crystal & space group & system & theory & result \\
\hline
zircon (ZrSiO$_{4}$) & - & Ru dopant on a Zr site (RuZr) & HSE06 & shortest Ru–O bond length, q = -1 2.19 Å; Ru off-site displacement, q = -1 0.00 Å; shortest Ru–O bond length, q = -2 2.24 Å; Ru off-site displacement, q = -2 0.00 Å; shortest Ru–O bond length, q = -4 2.09 Å; Ru off-site displacement, q = -4 0.75 Å \\
ordered Mg$_{0.5}$Zn$_{0.5}$O & Pmc2$_{1}$ & Ru dopant on a Mg site (RuMg), an ordered alloy & HSE06 & shortest Ru–O bond length, q = 0 2.08 Å; Ru off-site displacement, q = 0 0.20 Å \\